iridium tetrafluoride (Fdd2), (100) surface, 9.4 Å thick film / HISS / electron affinity (EA) 6.4 eV
LaO6Y3 (R-3) / TM (remark: doubtful: it includes the strain energy of another functional's geometry) / formation energy -3.5 eV/atom
iron(II) tantalate (C2/m) / DFT-r2SCAN / electron effective mass 1.82 m0
Zr2B (C2/m) / DFT-HSE06 / bulk modulus 133 GPa
W4MoSi10 (C2/m) / MACE-MPA-0 (machine-learned potential) / G_Hill 196.4 GPa / Hill-averaged Young's modulus 483.2 GPa / Poisson's ratio (Voigt–Reuss–Hill average) 0.230 / vL (polycrystal) 7.842 km s⁻¹ / shear sound speed (polycrystalline) 4.644 km s⁻¹ / Debye temperature from elastic constants 642.9 K
Ag2Al4Ga (R-3m), (11-20) surface, 6.0 Å thick film / DFT (LDA) / N(E) within ~0.2 eV of EF 0.311 states/eV per atom
Al2BaPt2 (Cmme), mercury atom occupying an aluminum lattice site (4-fold site), substitution level 1/12 / DFT-r2SCAN / unit cell dimension a 6.243 Å / lattice constant b 6.557 Å / lattice parameter c 10.38 Å / average distance from the dopant site to its 4 nearest neighbors 2.800 Å / ΔV_atom/V_atom 1.061 %
O5Sc2Zn2 (R3m), neutral oxygen vacancy (site 1 of 5), 36-atom supercell / RS-DDH (remark: doubtful) / calculated largest energy gap near the Fermi level 2.337 eV
CuOSSc (P4/nmm), (101) surface, 6.6 Å thick film / DFT-HSE06 / valence band maximum below the vacuum level 4.9 eV
Al2Au7Mg (Fmmm), silver atom occupying a gold lattice site (11-fold site), substitution level 1/21 / PET-OMat-S (machine-learned potential) / ΔE_sub 0.4 eV
MgCd2S2Te (P3m1), (11-20) surface, 8.5 Å film / DFT-r2SCAN / valence band maximum below the vacuum level 5.8 eV
Al2As3In6N4P (Cm) / DFT-r2SCAN / formation energy -0.2 eV/atom
L12 TaIr3 (Pm-3m) / DFT-HSE06 / N(E) within ~0.4 eV of EF 0.228 states/eV per atom
BaLa2Mg3 (P4/mmm) / DFT-r2SCAN / N(E) within ~0.2 eV of EF 0.917 states/eV per atom
tantalum disulfide (R-3m), aluminum atom occupying a tantalum lattice site, substitution level 1/8 / DFT-r2SCAN (remark: doubtful: it includes the strain energy of another functional's geometry) / ΔE_sub 0.5 eV
V7Co (I4/mmm), (100) surface, 10.3 Å film / DFT (LDA) / work function Φ 5.1 eV